## gas-phase protolysis MoHCp(CO)3 + CH3OH → MoH(CH3O)(CO)3 + CpH
PBE0-D3(BJ)//ωB97X-D3(BJ) (ωB97X-V for some structures) results
remark: the same calculation in ωB97M-V missed its lab check on activation energies; the saddle lies below the separated products
activation enthalpy at 298 K relative to the separated reactants on the singlet surface: 134.8 kJ/mol

## the first transition state in the aqueous cleavage of the Si-O bond of Si(OH)3-OH by OH⁻ with N(CH3)4⁺, 3 further explicit waters, etchant at 1 mol/L, its parts already together, associative path; at this point: Si-O forms
B3LYP-D4/C-PCM results
r(Si–O_leaving): 1.681 Å
magnitude of the imaginary wavenumber: 183 1/cm
silicon–oxygen separation along the forming bond: 2.372 Å
angle θ between the incipient bond and the bond to the leaving group (LG): 179 degrees

## first intermediate in the aqueous cleavage of the B-O bond of B(OH)2-OSi(OH)3 (a cluster model of borosilicate glass) by water, 2 further explicit waters, in pure water, associative path; at this point: adduct
B3LYP-D4/C-PCM results
r(B–O_leaving): 1.425 Å

## m-Hf0.5Zr0.5O2 (001) slab in vacuum (P21/c, 6 cation layers), Hf and Zr in alternate planes, 2×1 cell, bare, doped with 1 Ce for Hf per 53 Å² cell, dopants in the middle layers
r²SCAN on r²SCAN+rVV10 geometries results
remark: not checked against measurements; its sign can depend on which middle layer the dopants took
ΔE_vac(doped) − ΔE_vac(undoped), both taken as the originally higher-E_vac face minus the originally lower one: 0.02 eV

## amorphous gallium zinc oxide (1:2 Ga:Zn) with one O replaced by N, at an O site with original bond lengths of 1.86 and 1.88 Å (Ga–O) and 1.96 Å (Zn–O)
HISS results
remark: a learned potential made the glass; not checked against measurements, and a related check on crystals missed; one site in one model
transition level ε(+1/−1) measured down from the CBM: 1.82 eV
transition level ε(+1/−1) measured from the VBM: 1.84 eV

## amorphous-phase GeSe2, one CO2 molecule
transition-state theory on r²SCAN on r²SCAN+rVV10 geometries results
remark: not checked against measurements; a learned potential made the glass; may hold only below about 10^5 Pa; uncertain by an order of magnitude or more; a real film may be far more permeable; in some cells counted from a lower form of the glass, or the top is approximate, as no saddle converged
base-10 logarithm of the dilute-gas permeability P in mol/(m s Pa) at 25 °C, median across 5 cells: -28.6

## elementary step Ir(CH2CHCH2)3* → Ir(CH2CHCH2)2* + CH2CHCH2* on Ir(111) in the presence of 1.9 preadsorbed CH2CHCH2 per nm², slab cell with a surface area of 1.61 nm²
r²SCAN+rVV10//rev-vdW-DF2 results
remark: the same calculation in rev-vdW-DF2 missed its lab check on clean surfaces' barriers; it binds differently on the clean surface; the clean surface's value is doubtful
ETS(covered) − ETS(clean), both relative to the gas phase: 0.94 eV

## rhombohedral barium titanium oxide, silicon replacing barium
DD-RSH-CAM results
upper limit of the stable charge-state range: 2 e
q_min (lowest stable charge state): -1 e

## a-In–Ga–Zn–O with cation ratio In:Ga:Zn = 2:3:1, O atom (neighbours Zn at 2.00 Å (which has 5 O), Zn at 2.02 Å (5 O), In at 2.14 Å (6 O), In at 2.21 Å (6 O)), quenched sample no. 5, free of defects, convolved with a 1 eV broadening function, energies calibrated on the observed peak of ZnO
r²SCAN with a full core hole results
remark: not checked against measurements; a learned potential made the glass
O K-edge XAS peak cross-section (1st of 3 peaks): 0.73 Mb
σ_peak (O K-edge, 2nd of 3 peaks): 0.89 Mb
O K-edge absorption cross section at the 3rd of 3 peaks: 0.60 Mb

## single S_Al defect 2.9 Å beneath the Al-terminated NiAl(100) surface
r²SCAN+rVV10 on rescaled rev-vdW-DF2 geometries results
remark: the same calculation in rev-vdW-DF2 missed its lab check on pure metals; run without spin, though it may be magnetic
segregation energy relative to the equivalent site 5.7 Å below the surface (negative if this site is favored): -0.55 eV

## β-Si3N4(0001) with 6.0 OH and 6.0 NH per nm², surface N atom (bonded to 2 H and 2 Si; donating 2 H bonds to O; 1.3 Å below the adsorbate-free surface's top heavy atom) beside intact adsorbed AlMe2Cl, coverage 0.67 per nm²
r²SCAN on r²SCAN+rVV10 geometries results
remark: the surface is metastable, as it has a lower form; a bond of the surface opens
N Bader charge (ground state): -1.84 e
N Bader charge (core-hole state, incl. hole charge): -1.54 e

## Rh(CH2CHCH2)(CO)2 adsorbed on Si-terminated MnP-type RhSi(011) (axes b < a < c) precovered with 7.6 I per nm², 1.58 nm² cell
RPBE//rev-vdW-DF2 results
remark: the same calculation in rev-vdW-DF2 missed its lab check on clean surfaces; an adsorbed state may be short-lived; it binds differently on the clean surface
adsorption energy penalty vs. the clean surface (positive = weaker binding): 1.39 eV

## rutile germanium oxide, gold interstitial
G0W0 from r²SCAN + r²SCAN relaxation energies results
remark: a lower state may be missing; spin-orbit coupling matters here, and is left out; less sure for a partly filled d or f shell; the host's gap may be too narrow; not converged with the cell's size; not checked against measurements
transition level ε(+2/+1) measured from the VBM: 1.96 eV

## solid Ga(C8H13O3)3 (C8H13O3 has SMILES CC([O-])=CC(=O)OC(C)(C)C), molecular crystal, space group P21/c, Z = 4 in the primitive cell, hypothetical structure based on the Al analogue
PBE0-D4//rev-vdW-DF2 results
remark: the same calculation in rev-vdW-DF2 missed its lab check on differences between like compounds
sublimation energy excluding zero-point and thermal contributions: 137.0 kJ/mol
ΔH_subl at 298 K (est., static energy less 2RT): 132.1 kJ/mol
D4 dispersion contribution to the static sublimation energy: 169.7 kJ/mol

## *CH3CH2I → *CH2CH2I + *H on Ru(0001) predosed with fluorine to 11.8 atoms nm⁻², slab cell with a surface area of 1.02 nm²
rev-vdW-DF2 results
remark: not checked against measurements
reaction energy with each species adsorbed separately: 1.68 eV

## amorphous SiOₓ with x = 1.75 (modelled as Si40O70), reaction Si-Si + H2 → Si-H + H-Si of one molecule with one Si-Si bond, at one 2.35 Å bond picked as typical, with the attacked Si bonded to 3 O and 1 Si, and the leaving Si to 3 O and 1 Si at angles of 105°, 112° and 116° to the bond
r²SCAN+rVV10 results
remark: this method missed its lab check on reaction energies; the glass is a bond-switching model
energy of the product minus that of the free molecule plus the empty glass: 0.10 eV

## Ni3Si (trinickel silicide) (#221), niobium replacing silicon, Δμi ≤ 0 and vacancy E_f ≥ 0 as the only bounds on the rich limits, no limits from other compounds
RPBE on r²SCAN geometries results
remark: not checked against measurements
solution energy of Nb under Ni-rich conditions, relative to bulk Nb: -0.79 eV
solution energy of Nb under Si-rich conditions, relative to bulk Nb: 0.92 eV

## CH2CH* + O* → C2H2* + OH* on Rh(100)
harmonic transition-state theory on RPBE//rev-vdW-DF2 results
remark: a lower path, on which other bonds change too, may exist
200 °C forward rate constant per site at unit coverages, log10(k/s⁻¹): 1.2
300 °C forward rate constant per site at unit coverages, log10(k/s⁻¹): 3.3
400 °C forward rate constant per site at unit coverages, log10(k/s⁻¹): 4.7
log10 of the site-normalized backward rate constant in s⁻¹ at unit coverages, 300 °C: -2.5

## amorphous Si2N2O with NH2, OH and NH surface densities of 1.7, 3.4 and 3.4 nm⁻², respectively, etch step (*NH)2(*O)SiF + HF(g) + NH3(g) → (*NH)(*O)SiF2 + *NH2 + NH3(g) (HF breaking the Si-N back bond, with NH3 as the proton's relay), 1.18 nm² cell, at the silicon atom that initially has bonds of 1.59 Å to fluorine, 1.64 Å to oxygen and 1.69 and 1.71 Å to nitrogen and loses the 1.71 Å bond
transition-state theory on RPBE//r²SCAN+rVV10 results
remark: r2SCAN+rVV10 missed its lab check on barriers; a higher saddle may lie on the way; a proton is already shared or passed in the adsorbed state; its edge-sharing tetrahedra may be unusually reactive; one patch of a glass that a learned potential made; one site of one small amorphous model; the surface is metastable, as it has a lower form
log10(k/s⁻¹) for barrier crossing from the adsorbed state at 25 °C: -1.7
log10(k/s⁻¹) for barrier crossing from the adsorbed state at 250 °C: 4.1

## one Zr atom on a substrate-free GaSe single layer with an isolated Se vacancy in the uppermost Se plane, at its energetically most favourable site
r²SCAN+rVV10 results
remark: a lower state that displaces an atom of the sheet isn't counted
z − z_mid, with z_mid the mid-plane of the sheet: 0.17 Å
electrons lost by Zr according to Bader charge analysis: 1.31 e
local magnetic moment on the Zr atom from Hirshfeld partitioning: 0.00 μB
spin moment of the whole cell (N↑ − N↓): 0.0 μB
shortest Zr-Ga distance: 2.61 Å
shortest Zr-Se distance: 2.85 Å

## amorphous In-Ga-Zn oxide (In:Ga:Zn = 1:2:1), Ga atom (neighbours O at 1.81, 1.87, 1.87 and 1.93 Å; nearest metal Zn at 2.99 Å), defect-free, quenched sample 7
r²SCAN ΔSCF results
remark: not checked against measurements; a learned potential made the glass
EB(Ga 2p) − ⟨EB(Ga 2p, defect-free film)⟩: 0.24 eV

## substitutional zinc (Zn_Hf) near the interface in an amorphous HfO2-on-In3GaZn2O8 stack, both layers amorphous, z = 2.0 Å into a-HfO2 (z = 0 at interface 1), bonding neighbors: 8 O
HISS results
remark: one site in one model; a metastable level in HSE06; includes a wider rearrangement of the stack; involves a charge at which the stack's own anions bond to each other; not converged with the cell's size; the same calculation in HSE06 missed its lab check
Fermi level above the amorphous In3GaZn2O8 VBM at which charge states 0 and -1 have equal formation energy: 2.23 eV

## ordered AlSb0.5As0.5 (#115), barium replacing aluminum, alloy with ordered site occupancies
HSE results
remark: spin-orbit coupling matters here, and is left out; not checked against measurements
acceptor ionization energy (0/−1): 0.57 eV
transition level ε(0/−1) measured down from the CBM: 0.77 eV

## atomic N adsorbed on bare α-Al2O3(1-102), coverage 0.82 per nm²
HSE06-D3//r²SCAN+rVV10 results
remark: not checked against measurements
adsorption energy, negative when adsorption is favourable: -0.90 eV
adsorption energy with respect to 1/2 N2(g): 4.01 eV